DFT results

Task: estimate the r2SCAN meta-GGA result for an O atom (bonded to 3 In and 1 Ga; 2.84 Å from the defect) at an O vacancy holding two H (charge 0; as two H on metals; the missing O was bonded to 1 In and 2 Ga; nearest metals Ga at 2.0 Å, Ga at 2.1 Å, In at 2.4 Å, In at 2.9 Å and Ga at 3.6 Å) in amorphous In-Ga-O with In:Ga = 2:1 (remark: not checked against measurements; a learned potential made the glass; with the core hole its sign may differ).
Answer: initial-state O 1s binding-energy shift (relative to its element's mean in the defect-free film) 0.48 eV and initial-state O 1s binding-energy shift (relative to the same atom without the defect) 0.09 eV

Q: What does r2SCAN meta-GGA give for an O atom (bonded to 2 Ga and 1 Zn; 2.78 Å from the defect) at an O vacancy holding one H (charge +1; as H on metal; the missing O was bonded to 2 Ga and 1 Zn; nearest metals Zn at 1.9 Å, Ga at 2.0 Å, Ga at 3.1 Å, Zn at 3.3 Å and Zn at 3.5 Å) in amorphous Ga-Zn-O with Ga:Zn = 1:1 (remark: not checked against measurements; a learned potential made the glass; without the cell's charged background, about 0.2 eV higher per unit of positive charge; with the core hole its sign may differ)?
A: The initial-state O 1s binding-energy shift (relative to its element's mean in the defect-free film) is 0.56 eV and the initial-state O 1s binding-energy shift (relative to the same atom without the defect) is 0.01 eV.

Q: What does r2SCAN meta-GGA give for an O atom (bonded to 2 In and 2 Zn; 3.67 Å from the defect) at interstitial H (charge +1; as a hydroxyl; nearest metals Zn at 2.4 Å, Zn at 2.4 Å, Zn at 2.5 Å, In at 2.7 Å and Zn at 2.8 Å) in amorphous oxide with a metal composition of In:Ga:Zn = 1:1:2 (remark: not checked against measurements; a learned potential made the glass; includes a lasting rearrangement of the glass; without the cell's charged background, about 0.2 eV higher per unit of positive charge; with the core hole its sign may differ)?
A: The initial-state O 1s binding-energy shift (relative to its element's mean in the defect-free film) is -0.22 eV and the initial-state O 1s binding-energy shift (relative to the same atom without the defect) is -0.11 eV.

Task: estimate the r2SCAN meta-GGA result for an O atom (bonded to 2 Ga and 1 Zn; 3.10 Å from the defect) at interstitial H (charge +1; as a hydroxyl; nearest metals Zn at 2.4 Å, Zn at 2.5 Å, Zn at 2.6 Å, Ga at 2.9 Å and Zn at 3.2 Å) in amorphous oxide with a metal composition of In:Ga:Zn = 2:1:3 (remark: not checked against measurements; a learned potential made the glass; includes a lasting rearrangement of the glass; without the cell's charged background, about 0.2 eV higher per unit of positive charge; with the core hole its sign may differ).
Answer: initial-state O 1s binding-energy shift (relative to its element's mean in the defect-free film) 0.29 eV and initial-state O 1s binding-energy shift (relative to the same atom without the defect) -0.04 eV